Computed values

Calculations on tetragonal Au₂CuZn in P4/mmm with r2SCAN yield a crystal density of 14.40 g/cm3, an avg. NN distance rNN of 2.688 Å, a lattice parameter a of 3.107 Å, a lattice parameter c of 6.243 Å and an avg. NN distance at the Cu site (12 neighbors) of 2.823 Å. With BEEF-vdW, we obtain for orthorhombic ZrSc₂Ti₃Sn₃ in Amm2 a calculated energy band gap of 0.00 eV. With MACE-MPA-0 (machine-learned potential), we obtain for hexagonal PtPd₅ in P6̄2m a modulus of rigidity (Hill average) of 47.32 GPa, an isotropic Young's modulus in the Voigt–Reuss–Hill (VRH) scheme of 129.1 GPa, an elastic stiffness constant C11 of 224.8 GPa, an elastic stiffness constant C12 of 142.1 GPa, an elastic stiffness constant C13 of 103.6 GPa and an elastic stiffness constant C33 of 272.5 GPa. With MACE-MPA-0 (machine-learned potential), we obtain for cubic Laves phase EuRh₂ (-1.2% equibiaxial strain in (001)) an E_strain of 2.716 meV/atom and an avg. in-plane stress (+ = tension) of -1.978 GPa.